Calculated properties

WC predicts that a Co dopant on a Sn site (CoSn) in cubic barium stannate (1 in 8) (remark: doubtful: it includes the strain energy of another functional's geometry) has a substitution energy of 3.30 eV. HSE06 predicts that Pt2AuCu5 (I4/mmm) has a density of states within about 0.4 eV of the Fermi level of 0.240 states/eV per atom. PET-MAD-S 1.6 (machine-learned potential) predicts that a Hf dopant on a Sc site (HfSc) (next to 7 Ga) in Sc4PdGa3 (Pmm2) (1 in 16) has a substitution energy of 0.41 eV. r2SCAN predicts that a neutral In vacancy (site 2 of 5) in In5GaAs2Sb4 (Pm) (24-atom cell, from the pure elements) (remark: doubtful: it includes the strain energy of another functional's geometry) has a formation energy of 0.73 eV. r²SCAN+D3(BJ) gives Ti3Br2Cl4 (P1) a formation energy of -1.70 eV per atom. WC gives CsKO8Br2 (R-3m) (remark: doubtful: it includes the strain energy of another functional's geometry) a formation energy of -0.34 eV per atom. LDA predicts that ordered BaSe0.5Te0.5(010) surface (Pmmn) (13.5 Å film) (remark: doubtful: it includes the strain energy of another functional's geometry) has a surface energy of 0.39 J/m². HSE06 predicts that CsRu2P2 (I4/mmm) has a density of states within about 0.4 eV of the Fermi level of 0.315 states/eV per atom, a shear modulus (Hill average) of 35.76 GPa, a Young's modulus (Hill average) of 89.12 GPa, an elastic constant C11 of 153.9 GPa, an elastic constant C12 of 80.37 GPa and an elastic constant C13 of 22.40 GPa. HSE06 gives RuRhNi2 (I-4m2) a density of states within about 0.2 eV of the Fermi level of 0.681 states/eV per atom and a mean Fermi velocity of 4.932 10⁵ m/s. PBEsol+SOC gives the (110) surface of NdCrO4 (I41/amd) (5.1 Å film) a work function of 4.53 eV. BLYP predicts that a neutral missing C atom (VC) (site 3 of 3) in Ta2W3C5 (Amm2) (30-atom cell, from the pure elements) (remark: doubtful: it includes the strain energy of another functional's geometry) has a formation energy of 1.27 eV. HSE06+D3 predicts that a freestanding sheet of Pt3TeS4Se (R3) (2 layers) has a computed smallest direct gap of 1.189 eV.